| Formula | Case | Functional | Remark | Result |
|---|---|---|---|---|
| the aqueous oxidation of the Si-Ge bond of Si(OSiH3)2(GeH3)-GeH3 (a cluster model of SiGe under its native oxide) by peracetic acid | 3 further explicit waters, etchant at 1 mol/L, multistep oxidation | PBE0-D3(BJ)/SMD//B3LYP-D4 | this method missed its lab check; in ωB97M-V/SMD it lies below a neighboring minimum, so is no barrier from that side | Gibbs energy of the first transition state relative to the separated reactants (Si-O forms and H transfer, 25 °C) 63.7 kJ/mol |
| InGaZnO4 (amorphous, quench rate = 270 K/ps) | O atom (bonded to 2 Ga and 2 Zn; 3.61 Å from the defect) at an O vacancy (charge 0; the missing O was bonded to 1 In and 2 Zn; nearest metals Zn at 1.7 Å, Zn at 1.7 Å, In at 2.5 Å, Ga at 3.6 Å and Zn at 3.6 Å) | HSE06 on r2SCAN geometries | such values missed their lab check; a learned potential made the glass; the sign means little, as η is near 1 | quadrupole coupling C_Q of ¹⁷O 2.85 MHz |
| conversion of adsorbed CH2C(O)CHCHCHC and adsorbed oxygen into adsorbed CH2C(O)CCHCHC and adsorbed OH on Rh(211) | - | rev-vdW-DF2 | not checked against measurements | reaction energy (each species adsorbed separately) -0.33 eV |
| CN adlayer on the Ru(10-15) surface | 1.35 nm² cell | optB88-vdW//rev-vdW-DF2 | the surface itself rearranges; a forced packing, past saturation | mean formation energy per adsorbate (17.7 per nm², against CH4(g), NH3(g) and H2(g)) 2.91 eV |